Calculations on Au2SiTe4 (101) (I-42m) (5.2 Å film) with hybrid DFT (HSE06) yield a work function of 5.55 eV.
Calculations on PdV4Ta4 (Cm) with r2SCAN+SOC yield a density of states within about 0.4 eV of the Fermi level of 0.987 states/eV per atom.
Calculations on a neutral In-on-As antisite defect (InAs) (site 1 of 4) in GaIn3As4 (P3m1) (32-atom cell, from the pure elements) with DFT (r2SCAN) (remark: doubtful) yield a defect formation energy of 2.02 eV.
Calculations on B4PAsBiSb (Pm) with revTPSS (remark: doubtful: it includes the strain energy of another functional's geometry) yield an energy of formation of 0.37 eV/atom.
Calculations on a neutral Cu vacancy in Pt5Cu3 (R-3m) (32-atom cell, Cu-rich) with hybrid DFT (HSE06) (remark: doubtful: it includes the strain energy of another functional's geometry) yield a defect formation energy of 1.34 eV.
Calculations on Pt4Ni3Sn (I4/mmm) with hybrid DFT (HSE06) yield a calculated band gap of 0.00 eV.
Calculations on a neutral missing Al atom (VAl) in AlGaInAs3 (P3m1) (24-atom cell) with WC yield a calculated gap between filled and empty levels of 0.000 eV.
Calculations on Hf2TiWNi2Si6 (Cm) with DFT (PBEsol) yield an energy of formation of -0.52 eV/atom.